First-principles data

NaTl [Cmcm] (DFT structure at the r2SCAN level, a axis longest and c shortest) was studied in r2SCAN + Boltzmann transport with a constant mean free path (remark: not checked against measurements), where its transverse orbital magnetoresistance Δρ/ρ (averaged over three axes, with field times mean free path at 100 T nm) equals 4.5 %, its transverse orbital magnetoresistance Δρ/ρ (averaged over three axes, with field times mean free path at 1000 T nm) equals 87 %, its longitudinal orbital magnetoresistance Δρ/ρ (averaged over three axes, with field times mean free path at 100 T nm) equals 2.1 % and its longitudinal orbital magnetoresistance Δρ/ρ (averaged over three axes, with field times mean free path at 1000 T nm) equals 26 %.